{"compound": "V_O + H + F complex near the a-HfO2/a-SiO2 interface", "system": "d_int = 1.2 Å (in a-HfO2, from interface #1)", "method": "HSE06", "remark": "one site in one model; shallow levels aren't counted", "stable charge with the Fermi level at the VBM of amorphous HfO2 [e]": 2, "stable charge with the Fermi level at the CBM of amorphous HfO2 [e]": 0.00}
{"compound": "O_i point defect near the interface of a-HfO2 on a-Al2O3", "system": "0.9 Å into the amorphous HfO2 from interface 1, bonded to 1 Hf + 1 O at charge +2, bonded to 2 Al + 1 Hf at charge -2", "method": "TASK", "remark": "one site in one model; shallow levels aren't counted; includes a wider rearrangement of the stack; its depth differs with its charge", "stable charge with the Fermi level at the VBM of amorphous HfO2 [e]": 2, "stable charge with the Fermi level at the CBM of amorphous HfO2 [e]": -2}